Calculated properties

Ga-substituted Pbca Hf0.5Zr0.5O2 (antipolar orthorhombic), Ga/(all cations) = 12.5%, compensating O vacancy site fraction = 3.12%, unstressed, disorder represented by a single Hf14Zr14Ga4O62 quasirandom cell by DFT (PBEsol) (remark: not checked against measurements) → ΔE vs. Pca2_1 17.6 meV per formula unit
antipolar orthorhombic (Pbca) ZrO2 with Sr on 6.25% of the cation sites and compensating vacancies on 3.12% of the O sites, with the dopants filling adjacent cation planes in turn, normal to the polar phase's b axis, stress-free, Zr30Sr2O62 cell by r2SCAN+rVV10 (remark: not checked against measurements) → ΔE vs. Pca2_1 -14.1 meV per formula unit
monoclinic (P21/c) HfO2 with Gd on 3.12% of the cation sites, Sc on 3.12% of the cation sites and compensating vacancies on 1.56% of the O sites, stress-free, one quasi-random Hf30GdScO63 cell by r2SCAN+rVV10 (remark: not checked against measurements) → ΔE vs. Pca2_1 -38.8 meV per formula unit
HfO2 in the P21/c phase with Ce/(total cations) = 12.5% and the dopants filling adjacent cation sheets one at a time perpendicular to the polar cell's a axis, Hf28Ce4O64 cell at its equilibrium lattice parameters by DFT (LDA) (remark: not checked against measurements) → ΔE vs. Pca2_1 -28.3 meV per formula unit
Pbcn-HfO2 containing 12.5 at.% Ta (cation basis) and 6.25 at.% N (anion basis), unstressed, disorder represented by a single Hf28Ta4O60N4 quasirandom cell by HSE06 on r2SCAN+rVV10 geometries (remark: not checked against measurements) → ΔE vs. Pca2_1 -14.1 meV per formula unit
Ba-substituted Pbca Hf0.5Zr0.5O2 (antipolar orthorhombic), Ba/(all cations) = 9.38%, compensating O vacancy site fraction = 4.69%, unstressed, disorder represented by a single Zr15Hf14Ba3O61 quasirandom cell by DFT (LDA) (remark: not checked against measurements; a more distorted form of the stress-free polar phase is lower) → ΔE vs. Pca2_1 -13.1 meV per formula unit
antipolar orthorhombic (Pbca) ZrO2 with Al on 12.5% of the cation sites and compensating vacancies on 3.12% of the O sites, stress-free, one quasi-random Zr28Al4O62 cell by HSE06 on r2SCAN+rVV10 geometries (remark: not checked against measurements; the polar phase is strongly distorted) → ΔE vs. Pca2_1 47.2 meV per formula unit
antipolar orthorhombic (Pbca) HfO2 with Zr on 50% of the cation sites, with the dopants filling adjacent cation planes in turn, normal to the polar phase's c axis, Hf16Zr16O64 cell at its equilibrium lattice parameters by r2SCAN+rVV10 (remark: not checked against measurements) → ΔE vs. Pca2_1 -16.8 meV per formula unit
tetragonal (P42/nmc) phase of HfO2 doped with Ni on 9.38% of cation sites, with 4.69% of the O sites vacant for charge compensation, unstressed, disorder represented by a single Hf29Ni3O61 quasirandom cell by HSE06 on r2SCAN+rVV10 geometries (remark: the same calculation in r2SCAN+rVV10 missed its lab check; the tetragonal cell is distorted, and is tetragonal only on average) → ΔE vs. Pca2_1 -15.1 meV per formula unit
Fe-substituted Pbca HfO2 (antipolar orthorhombic), Fe/(all cations) = 6.25%, compensating O vacancy site fraction = 1.56%, unstressed, disorder represented by a single Hf30Fe2O63 quasirandom cell by DFT (PBEsol) (remark: not checked against measurements) → ΔE vs. Pca2_1 -10.5 meV per formula unit
Sb-substituted Pbca ZrO2 (antipolar orthorhombic), Sb/(all cations) = 12.5%, compensating O vacancy site fraction = 3.12%, unstressed, disorder represented by a single Zr28Sb4O62 quasirandom cell by DFT (r2SCAN) (remark: not checked against measurements) → ΔE vs. Pca2_1 23.4 meV per formula unit
antipolar orthorhombic Pbca HfO2 with cation fractions of 12.5% aluminum and 12.5% tantalum, unstressed, disorder represented by a single Hf24Al4Ta4O64 quasirandom cell by HSE06 on r2SCAN+rVV10 geometries (remark: not checked against measurements) → ΔE vs. Pca2_1 34.8 meV per formula unit
tetragonal (P42/nmc) phase of Hf0.5Zr0.5O2 doped with Dy on 6.25% of cation sites, with 1.56% of the O sites vacant for charge compensation, unstressed, disorder represented by a single Hf15Zr15Dy2O63 quasirandom cell by DFT (r2SCAN) (remark: the same calculation in r2SCAN+rVV10 missed its lab check) → ΔE vs. Pca2_1 24.5 meV per formula unit
non-polar orthorhombic (Pbcn) HfO2 with Nb on 12.5% of the cation sites and N on 6.25% of the anion sites, stress-free, one quasi-random Hf28Nb4O60N4 cell by r2SCAN+rVV10 (remark: not checked against measurements) → ΔE vs. Pca2_1 53.6 meV per formula unit
non-polar orthorhombic (Pbcn) HfO2 with Si on 3.12% of the cation sites and uncompensated vacancies on 3.12% of the O sites, unstressed, disorder represented by a single Hf31SiO62 quasirandom cell by r2SCAN+rVV10 (remark: not checked against measurements) → ΔE vs. Pca2_1 74.4 meV per formula unit
Lu-substituted Pbca ZrO2 (antipolar orthorhombic), Lu/(all cations) = 18.8%, compensating O vacancy site fraction = 4.69%, unstressed, disorder represented by a single Zr26Lu6O61 quasirandom cell by DFT (PBEsol) (remark: not checked against measurements; the polar phase is strongly distorted; a more distorted form of the stress-free antipolar phase is lower) → ΔE vs. Pca2_1 -2.7 meV per formula unit
monoclinic HfO2, space group P21/c, doped with cobalt (9.38% of cation sites) and containing 4.69% compensating oxygen vacancies, unstressed, disorder represented by a single Hf29Co3O61 quasirandom cell by DFT (LDA) (remark: not checked against measurements) → ΔE vs. Pca2_1 -41.7 meV per formula unit
monoclinic Hf0.5Zr0.5O2, space group P21/c, doped with lead (3.12% of cation sites) and containing 1.56% compensating oxygen vacancies, unstressed, disorder represented by a single Zr16Hf15PbO63 quasirandom cell by DFT (LDA) (remark: not checked against measurements) → ΔE vs. Pca2_1 -29.2 meV per formula unit
(Al, F)-codoped ZrO2 in the antipolar Pbca structure (3.12% cation and 1.56% anion substitution, respectively), unstressed, disorder represented by a single Zr31AlO63F quasirandom cell by r2SCAN+rVV10 (remark: not checked against measurements) → ΔE vs. Pca2_1 -2.0 meV per formula unit
monoclinic (P21/c) Hf0.5Zr0.5O2 with La on 6.25% of the cation sites, Ga on 6.25% of the cation sites and compensating vacancies on 3.12% of the O sites, stress-free, one quasi-random Hf14Zr14La2Ga2O62 cell by r2SCAN+rVV10 (remark: not checked against measurements) → ΔE vs. Pca2_1 -14.9 meV per formula unit